Simulation summary

Within DFT-PBEsol, the (010) surface of IrTe5 [C2/m] (6.1 Å film) is found to have a density of states within about 0.2 eV of the Fermi level of 0.537 states/eV per atom.
The (110) facet of Co₃FeGa₂ [P4/mmm] (thickness t = 8.0 Å) was studied in DFT-r2SCAN, where its density of states within about 0.2 eV of the Fermi level equals 0.509 states/eV per atom, its spin polarisation near the Fermi level equals -26.74 % and its largest spin moment on one atom equals 3.064 μB.
Within HSE03, a thin film exposing the (110) face of NiPt₂Y₃ (~12 Å thick ({110} of the parent cubic lattice), outermost Pt replaced by Au) (remark: doubtful) is found to have a density of states within about 0.2 eV of the Fermi level of 0.500 states/eV per atom.
A (110) film of Sr2MgZn (about 8 Å thick) was studied in DFT-HSE06 (remark: doubtful), where its density of states within about 0.2 eV of the Fermi level equals 0.883 states/eV per atom.
Within DFT (LDA), the (110) facet of Mo₂V [Cmcm] (thickness t = 12.0 Å) is found to have a density of states within about 0.2 eV of the Fermi level of 0.894 states/eV per atom.
Within rVV10, a sheet of Nb2AgF12 [P-1] (1 layer) is found to have a density of states within about 0.2 eV of the Fermi level of 0.375 states/eV per atom.
Within DFT-PBEsol, the (100) facet of Cu₂MnNi [I-4m2] (thickness t = 7.2 Å) is found to have a density of states within about 0.2 eV of the Fermi level of 0.525 states/eV per atom, a spin polarisation near the Fermi level of -40.62 % and a largest spin moment on one atom of 3.862 μB.
Within DFT-HSE06, the (10-10) facet of PoTi [P6₃/mmc] (thickness t = 6.5 Å) is found to have a density of states within about 0.2 eV of the Fermi level of 0.302 states/eV per atom.
Within DFT (LDA), FeN₂ [Pnnm] is found to have a density of states within about 0.2 eV of the Fermi level of 0.901 states/eV per atom.
Within DFT-PBEsol, the (001) facet of CrV₃W [C2/m] (thickness t = 5.8 Å) is found to have a density of states within about 0.2 eV of the Fermi level of 1.286 states/eV per atom.
Within DFT-r2SCAN, the (100) facet of RuSi₃Sr [I4mm] (thickness t = 4.2 Å) is found to have a density of states within about 0.2 eV of the Fermi level of 0.631 states/eV per atom.
Within DFT-r2SCAN, the (110) facet of AlCo₂Ta [Fm-3m] (thickness t = 8.3 Å) is found to have a density of states within about 0.2 eV of the Fermi level of 0.564 states/eV per atom, a spin polarisation near the Fermi level of -3.26 % and a largest spin moment on one atom of 1.155 μB.
The (10-10) surface of Ni2AuCuSn4 [P-3m1] (7.0 Å film) was studied in DFT-r2SCAN, where its density of states within about 0.2 eV of the Fermi level equals 0.565 states/eV per atom.
Within DFT-r2SCAN, the (100) surface of IrPdGe [P4/nmm] (3.8 Å film) is found to have a density of states within about 0.2 eV of the Fermi level of 0.915 states/eV per atom.
The (10-10) facet of Ag₂IrY₃ [P-3m1] (thickness t = 12.8 Å) was studied in DFT-PBEsol, where its density of states within about 0.2 eV of the Fermi level equals 0.731 states/eV per atom.
A thin film exposing the (11-20) face of CMn₂Zn (film thickness ~8 Å, plane indexed on the ordered lattice, Fe replacing the outermost Mn atoms) was studied in DFT-r2SCAN, where its density of states within about 0.2 eV of the Fermi level equals 0.464 states/eV per atom, its spin polarisation near the Fermi level equals -29.10 % and its largest spin moment on one atom equals 2.481 μB.